Computed values

At the HSE level, FH4K5 in R-3m shows a wavenumber of the lowest-lying optical phonon at the Brillouin zone centre (negative if imaginary) of 49.77 1/cm.

At the PET-OMat-S (machine-learned potential) level, BeCu2SnTe4 in I-42m shows a wavenumber of the lowest-lying optical phonon at the Brillouin zone centre (negative if imaginary) of 54.82 1/cm.

According to GGA-PBEsol, Al4As2InSb3 in Cm has a wavenumber of the lowest-lying optical phonon at the Brillouin zone centre (negative if imaginary) of 39.91 1/cm.

At the HSE06+D3 level, BSe in R-3m shows a wavenumber of the lowest-lying optical phonon at the Brillouin zone centre (negative if imaginary) of 132.4 1/cm.

At the AM05 level, ScMgAu2 in P4/mmm shows a wavenumber of the lowest-lying optical phonon at the Brillouin zone centre (negative if imaginary) of 71.16 1/cm.

At the PET-OMAD-S (machine-learned potential) level, LuMo5 in P4/mmm shows a wavenumber of the lowest-lying optical phonon at the Brillouin zone centre (negative if imaginary) of 75.53 1/cm.

At the MACE-MPA-0 (machine-learned potential) level, As2CaO2Sc2Sr in Pm shows a wavenumber of the lowest-lying optical phonon at the Brillouin zone centre (negative if imaginary) of 51.35 1/cm.

At the GGA-PBEsol level, Au9InSb2 in P-3m1 shows a wavenumber of the lowest-lying optical phonon at the Brillouin zone centre (negative if imaginary) of 27.15 1/cm.

At the GGA-PBEsol level, O8Pt3 in R-3 shows a wavenumber of the lowest-lying optical phonon at the Brillouin zone centre (negative if imaginary) of 155.9 1/cm.

According to GGA-PBEsol, Ag3F2Se in Immm has a wavenumber of the lowest-lying optical phonon at the Brillouin zone centre (negative if imaginary) of 15.93 1/cm.

At the PET-MAD-S 1.6 (machine-learned potential) level, IrRh6Sc in Fm-3m shows a wavenumber of the lowest-lying optical phonon at the Brillouin zone centre (negative if imaginary) of 107.7 1/cm.

At the CHGNet 0.3.0 (machine-learned potential) level, SnS2 in Fd-3m shows a wavenumber of the lowest-lying optical phonon at the Brillouin zone centre (negative if imaginary) of 65.02 1/cm.

According to GGA-PBEsol, GdAgO2 in R-3m has a wavenumber of the lowest-lying optical phonon at the Brillouin zone centre (negative if imaginary) of 81.12 1/cm.

At the PET-MAD-S 1.6 (machine-learned potential) level, PtSnTi6 in Pm-3 shows a wavenumber of the lowest-lying optical phonon at the Brillouin zone centre (negative if imaginary) of 106.8 1/cm.

According to GGA-PBEsol, Al2Cu2NbPd2Ti in P-4m2 has a wavenumber of the lowest-lying optical phonon at the Brillouin zone centre (negative if imaginary) of 55.64 1/cm, a phonon contribution to the basal-plane electrical resistivity at 300 K of 41.27 uOhm cm, a c-axis electron-phonon resistivity at 300 K of 67.52 uOhm cm, a λ of 0.445 and a conduction-electron mean free path at 300 K of 4.271 nm.

At the GGA-PBEsol level, Cs3Au3P2 in R-3m (+2.25% uniaxial strain along [11-20], other dimensions held) shows a wavenumber of the lowest-lying optical phonon at the Brillouin zone centre (negative if imaginary) of 30.76 1/cm.

According to r²SCAN, Sr3Ga3Ge2SbO14 in P321 has a wavenumber of the lowest-lying optical phonon at the Brillouin zone centre (negative if imaginary) of 49.02 1/cm, an orientationally averaged electronic relative permittivity ε_r,∞ of 3.248, a mean long-wavelength refractive index of 1.802 and a birefringence (n_e − n_o) of 0.026.

According to GGA-PBEsol, Ga5P3Sb2 in R3m (+1% biaxial strain in the (11-20) plane) has a wavenumber of the lowest-lying optical phonon at the Brillouin zone centre (negative if imaginary) of 36.98 1/cm.

According to PET-OMat-S (machine-learned potential), Pb7SnTe8 in P4/mmm has a wavenumber of the lowest-lying optical phonon at the Brillouin zone centre (negative if imaginary) of -47.30 1/cm.

At the r²SCAN level, As2W in C2/m (uniaxially strained by +3% along [010]) shows a wavenumber of the lowest-lying optical phonon at the Brillouin zone centre (negative if imaginary) of 120.4 1/cm.

According to GGA-PBEsol, AsScSeZn in R3m has a wavenumber of the lowest-lying optical phonon at the Brillouin zone centre (negative if imaginary) of 35.77 1/cm.

At the rVV10 level, FScSe in C2/m shows a wavenumber of the lowest-lying optical phonon at the Brillouin zone centre (negative if imaginary) of 85.71 1/cm.

According to PET-OMat-S (machine-learned potential), As3BiGaIn3 in R3m (remark: metallic, and in good metals electrons carry most of the heat; the lattice part leaves out scattering by electrons, so may be too high) has a wavenumber of the lowest-lying optical phonon at the Brillouin zone centre (negative if imaginary) of 28.50 1/cm, a mean κ_lat (T = 300 K) of 7.110 W/(m·K), an in-plane (⊥ c) lattice thermal conductivity at 300 K of 7.983 W/(m·K), a c-axis lattice thermal conductivity at 300 K of 5.365 W/(m·K) and a Tr(κ_L)/3 at 300 K with zero isotopic mass variance of 7.122 W/(m·K).

At the HISS level, Ir3MgNb2 in P4/mmm shows a wavenumber of the lowest-lying optical phonon at the Brillouin zone centre (negative if imaginary) of 76.00 1/cm.